Calculated properties

When the Zr(Nb) defect (3-fold site) in trigonal Ba₅Nb₄O₁₅ (P3̄m1) (1 of 4 replaced) is calculated with LDA, the net spin magnetisation per cell is 1 μB and the largest local magnetic moment (spin contribution) is 0.292 μB. We ran PBEsol on the As(Te) defect (next to 1 Pt and 2 V) in a sheet of PtV₂Te₆ (1 of 18 replaced) (remark: doubtful) and found that its net spin magnetisation per cell is 2.323 μB. When the Ru(V) defect in tetragonal scheelite bismuth vanadium tetraoxide (1 of 4 replaced) is calculated with PBEsol (remark: doubtful: the moment doesn't fit the electron count, so bands are partly filled on this k-mesh), the net spin magnetisation per cell is 1.667 μB and the largest local magnetic moment (spin contribution) is 0.816 μB. When the Sr(Nb) defect in cation-ordered rock-salt trilithium niobate (1 of 4 replaced) is calculated with optPBE-vdW, the net spin magnetisation per cell is 3.001 μB and the largest local magnetic moment (spin contribution) is 0.575 μB.